According to r²SCAN+U, InCo4BaO7 [P1, no. 1] has a conduction-band effective mass of 7.80 m_0.